- intermetallic TiAl (No. 123), V_Al–Br complex, Br coordination: 8 Ti + 4 Al: RPBE on rescaled r²SCAN geometries (remark: not checked against measurements; run without spin, though r2SCAN would give the crystal moments) binding energy of interstitial Br to the vacancy (positive if they attract, without zero-point energy) 4.23 eV, binding energy of interstitial Br to the vacancy (positive if they attract, with zero-point energy from r2SCAN) 4.26 eV
- the aqueous reaction HF + SiF3(CF3) → CHF3 + SiF4, undissociated molecules at 1 mol/L in pure water, no explicit solvent: ωB97M-V/SMD//B3LYP-D4 (remark: checked against only a few measurements; the continuum hydrates HF too weakly) Gibbs energy of reaction at 25 °C -180.6 kJ/mol, electronic energy of reaction -179.9 kJ/mol
- elementary step *Zn(C2H5)2 + *WCl6 → *Zn(C2H5)2Cl + *WCl5 on the W(110) surface: optB88-vdW//rev-vdW-DF2 (remark: this method puts whole depositions too far uphill; a bond is so stretched that an adsorbate may be little more than its pieces) reaction energy (each species adsorbed separately) -2.18 eV
- thermal ALD of TiSi2 on Si/Ti-terminated C54-TiSi2(131) (axes a < b < c) from Ti(N(CH3)2)3Cp, then SiH4, doses: 10 Pa for 2 s then 100 Pa for 10 s, with 5 s purges: a mean-field microkinetic model on rev-vdW-DF2 (worse than guessing on published processes) (remark: this model missed its lab check; the precursor already loosens a ligand as it lands; the model has no sink for the precursor's carbon, so any that stays limits growth; saturation is unsure, as dense layers rebuild the surface; no growth of TiSi2, with solid SiC favoured; that may be false, as this functional puts deposition too far uphill) net Si growth per cycle (400 °C) 0.00 atoms/nm², net Ti growth per cycle (400 °C) 0.00 atoms/nm²
- amorphous Ga-Zn-O with Ga:Zn = 1:5, Ga atom (bonded to 4 O; 3.32 Å from the defect) at an O vacancy holding two H (charge +2; as one H on metal and a hydroxyl; the missing O was bonded to 2 Ga and 1 Zn; nearest metals Ga at 1.7 Å, Zn at 2.0 Å, Ga at 2.9 Å, Zn at 3.0 Å and Ga at 3.3 Å): HSE06 on r²SCAN geometries (remark: such values missed their lab check; a learned potential made the glass) quadrupole coupling C_Q of ⁷¹Ga -23.6 MHz
- β-Si3N4(0001) surface with 6.0 NH2/nm² and 6.0 NH/nm², reaction N-AlCl2* + NH3 + NH3 → N-AlCl(NH2)* + NH3·HCl (co-reactant's ligand exchange; following N-H* + AlCl3 → N-AlCl2* + HCl; the grafted Al is bonded to one N and two NH2 of the surface), 1.50 nm² slab cell: r²SCAN+rVV10 (remark: not checked against measurements; other bonds change too) reaction energy (from the separated reactants to the adsorbed products, before desorption) -0.61 eV
- titanium boride TiB2 (No. 191), Fe interstitial: PBEsol on r²SCAN geometries (remark: not checked against measurements; may not be converged with the cell's size) solution energy (against bulk Fe) 7.49 eV
- (0001)-oriented α-Al2O3 with its surface hydroxylated to 15.3 bridging OH per nm², Ni atom (in C3NiO3; bonded to 3 C, and to O of the surface) of the adsorbed product of the step Ni(CO)4 → Ni(CO)3* + CO, adsorption density 0.73 nm⁻²: HSE06 ΔSCF on r²SCAN+rVV10 geometries (remark: not checked against measurements; the product may have lower forms; less sure for a transition metal in a compound) core-level Ni 2p3/2 binding-energy shift (relative to Ni bonded to 4 C in gaseous Ni(CO)4) -2.51 eV
- bare Cu(100) slab, Cl atom (in ClH2Si; bonded to Si) of the adsorbed product of the step SiH2Cl2 → SiH2Cl* + Cl*, adsorption density 0.99 nm⁻²: r²SCAN ΔSCF on r²SCAN+rVV10 geometries (remark: not checked against measurements; the product may have lower forms) core-level Cl 2p3/2 binding-energy shift (relative to Cl bonded to Si in gaseous SiH2Cl2, after adding the adsorbate-free surface's work function) -2.85 eV, initial-state part of the Cl 2p3/2 shift (relative to Cl bonded to Si in gaseous SiH2Cl2, after adding the adsorbate-free surface's work function) -0.27 eV, final-state (screening) part of the Cl 2p3/2 shift (relative to Cl bonded to Si in gaseous SiH2Cl2, after adding the adsorbate-free surface's work function) -2.58 eV
- Si3H8* + Cl* -> SiH3SiH2SiH2* + HCl* on Co/Si-terminated CoSi(100), Cl precoverage 8.5 per nm², simulation cell of 1.17 nm² in the surface plane: r²SCAN+rVV10//rev-vdW-DF2 (remark: not checked against measurements; the surface itself rearranges; it may split as it lands; the layer rearranges into a higher form than its reference, and a lower one may exist; the slab's lower magnetic state isn't used) reaction energy (each species adsorbed separately) 0.25 eV
- enolic hexafluoroacetylacetone on pristine platinum(111), molecular adsorption, coverage 0.94 nm⁻²: rev-vdW-DF2 shortest bond from adsorbate C to surface Pt 2.13 Å
- Fe cluster with 2 atoms on a free-standing MoS2 single layer containing V_S at one in 16 top S sites, most stable structure located, not reacted with the substrate: rev-vdW-DF2 (remark: the same calculation in r2SCAN+rVV10 missed its lab check; its magnetic state differs between methods) energy per atom relative to the bulk metal 1.58 eV, binding energy per atom against free atoms (positive if bound) 3.45 eV